DFT results

- monoclinic ordered Cd$_{0.5}$Hg$_{0.5}$ClBr (P2$_{1}$/m), ε_[010] = +1.6%, uniaxial: PBE+D3(BJ) mean electron mass 0.35 electron masses
- rhombohedral CoCu$_{3}$SnP$_{10}$ (R3m): GGA-PBE lattice constant a 7.242 Å, lattice constant c 17.81 Å